Computed values

dielectric-dependent range-separated hybrid r2SCAN gives Mn_W–V_Se complex in free-standing monolayer 2H-WSe2 (remark: such values missed their lab check) a charge-state transition level (-2/-1) referenced to the VBM of 2.58 eV, a charge-state transition level (-2/-1) under the CBM of 0.00 eV and an ε(-1/-2) vs. vacuum of -3.19 eV.
CCSD(T)//ωB97X-D3(BJ) predicts that the gas-phase EI fragmentation VO2(OH) + e⁻ → [VO(OH)]⁺ + O + 2e⁻ (remark: not checked against measurements; some of this molecule's thresholds have a large triples correction) has a thermochemical reaction threshold ΔE(0 K) of 13.99 eV.